According to B2GP-PLYP-D3(BJ)//ωB97X-D3(BJ), gaseous Ru(C2H4)(CO) (name: carbonyl(ethylene)ruthenium) (remark: not checked against measurements; a ground state's spin is unsure) has a vertical ionization energy of 7.28 eV, an adiabatic ionization energy of 7.23 eV and a vertical electron affinity of 0.65 eV.

According to PBE0-D3(BJ)//ωB97X-D3(BJ), the gas-phase ion-pair formation e⁻ + SnOBr2 → SnBr2⁺ + O⁻ + e⁻ (remark: not checked against measurements) has a thermochemical threshold energy at 0 K of 10.29 eV.

At the B2GP-PLYP-D3(BJ)//ωB97X-D3(BJ) level, the reaction RhOF$_{2}$(g) + e⁻ → RhF$_{2}$⁻(g) + O(g) (remark: not checked against measurements) shows a thermochemical threshold energy at 0 K of 0.83 eV.

According to rev-vdW-DF2, CH$_{4}$_ad on the Si termination of tetragonal MoSi$_{2}$(112) already bearing O adatoms at an areal density of 14.5 nm⁻² (cell cross-section 1.24 nm^2) (remark: the surface itself rearranges; the layer has a lower arrangement that the search missed; may include a further rebuilding of the surface) has a net Bader charge on the adsorbate of 0.01 e, a work function change on adsorption of -0.09 eV and a highest harmonic wavenumber of the adsorbate of 3059 cm-1.

According to harmonic transition-state theory on optB88-vdW//rev-vdW-DF2, the decomposition of surface-bound MoO$_{2}$I$_{2}$ to surface-bound MoO$_{2}$I and I on Mo(110) with 8.9 coadsorbed C atoms per nm² (cell cross-section 1.12 nm^2) (remark: the same calculation in rev-vdW-DF2 missed its lab check on clean surfaces' barriers; the surface itself rearranges; the layer rearranges into a higher form than its reference, and a lower one may exist; the layer has a lower arrangement that the search missed; may include a further rebuilding of the surface; the products may have a lower form, or attract) has a log10 of the backward rate constant in s⁻¹ (300 °C, per site at unit coverages) of 12.7.

At the r2SCAN+rVV10//rev-vdW-DF2 level, Ru(0001) with an adlayer of F atoms (cell cross-section 1.02 nm^2) shows a mean formation energy per adsorbate (15.7 per nm², against F2(g)) of -2.89 eV and a mean formation energy per adsorbate (19.6 per nm², against F2(g)) of -2.44 eV.

According to GGA-PBEsol, a single Ru adatom on the Cu(111) surface whose outermost layer is one-quarter Mn (remark: functionals disagree on its spin; the added element's arrangement is assumed) has a distance to the nearest Mn atom (at its lowest site) of 2.02 Å, a height above the clean surface's outermost atom (at its lowest site) of 1.53 Å, a Bader charge (at its lowest site) of -0.14 e and a magnitude of its Hirshfeld spin moment (at its lowest site) of 0.31 μB.

At the HSE06 on r2SCAN geometries level, an O atom (bonded to 1 Ga and 2 Zn; 1.59 Å from the defect) at interstitial H (charge +1; as a hydroxyl; nearest metals Zn at 2.3 Å, Ga at 2.4 Å, Zn at 2.6 Å, Zn at 2.8 Å and Ga at 3.1 Å) in amorphous Ga-Zn oxide (Ga:Zn = 2:1) (remark: such values missed their lab check; a learned potential made the glass) shows a quadrupole coupling C_Q of ¹⁷O of 3.63 MHz.

According to HSE06 on r2SCAN geometries, an O atom (bonded to 2 In and 2 Ga; 3.16 Å from the defect) at an O vacancy (charge +2; the missing O was bonded to 2 In, 1 Ga and 1 Zn; nearest metals In at 2.1 Å, Zn at 2.4 Å, Ga at 2.4 Å, In at 2.7 Å and In at 3.5 Å) in non-crystalline In–Ga–Zn oxide with [In]:[Ga]:[Zn] = 2:1:1 (remark: such values missed their lab check; a learned potential made the glass; the structure isn't a minimum in HSE06) has a quadrupole coupling C_Q of ¹⁷O of 2.87 MHz.

At the r²SCAN level, Al2O3 (R-3c) (corundum-type structure, in biaxial tension in (0001), equal strains in the plane, free along its normal) (remark: past the first instability in r2SCAN) shows a volume change (at 16% biaxial strain) of 26.6 %, a volume change (at 18% biaxial strain) of 30.8 %, a volume change (at 19.1% biaxial strain) of 33.2 %, a volume change (at 19.6% biaxial strain) of 34.3 %, a volume change (at 20% biaxial strain) of 35.3 % and a volume change (at 20.5% biaxial strain) of 36.5 %.

According to r2SCAN+rVV10, a C atom (in C12H16HfN; bonded to 3 H and C; one of 2 alike) of the adsorbed product of the step O-Hf(MeCp)2(OMe)* + NH3 → O-Hf(MeCp)2(NH2)* + MeOH (earlier: Hf(MeCp)2Me(OMe) binds at O-H and loses Me as CH4) on α-cristobalite SiO$_{2}$(101) surface with 4.9 single silanol groups per nm² (adsorbate coverage of 0.61 per nm²) (remark: the product may have lower forms) has a bond length C-H of 1.09 Å, a bond length C-C of 1.49 Å and a height above the adsorbate-free surface's top heavy atom of 3.1 Å.

At the r2SCAN + Boltzmann transport with a constant mean free path level, orthorhombic TaRuSi (Ima2, No. 46) (after r2SCAN structural relaxation, unit cell with c < a < b) (remark: this method missed its lab check; so anisotropic that a polycrystal's value can lie far from the mean) shows an apparent carrier density from the size of the mean Hall coefficient at 295 K of 0.735 ×10²² cm⁻³ and a Hall mobility at 295 K per nm of mean free path of 3.29 cm²/(V s).